DFT results

H diffusion along the coincidence interface of Ru(0001) with β-Si3N4(0001), matched at 25:3 surface cells, rotated by 30°, Si3N4 strained by 2.6% and 2.6% | GGA-PBEsol (remark: the same calculation in r2SCAN missed its lab check; an idealized interface) | migration barrier of the interstitial H (along [2-1-10]): 0.92 eV | migration barrier of the interstitial H (along [01-10]): 0.92 eV
hydrogen diffusion along the CSL heterointerface of Rh(111) and β-phase Si3N4(0001), matched at 25:3 surface cells, rotated by 30°, Si3N4 strained by 2% and 2% | GGA-PBEsol (remark: the same calculation in r2SCAN missed its lab check; an idealized interface) | migration barrier of the interstitial H (along [-101]): 0.67 eV | migration barrier of the interstitial H (along [1-21]): 0.67 eV